First-principles data

hybrid DFT (HSE06) predicts that the (11-20) surface plane of Y2AsSb [P6_3/mmc] (4.2 Å thin film) (remark: doubtful: it includes the strain energy of another functional's geometry) has a surface energy of 0.89 J/m².
DFT (LDA) gives the (100) surface plane of ZnMgTe2 [Pna2_1] (11.4 Å thin film) an ionization potential of 5.71 eV.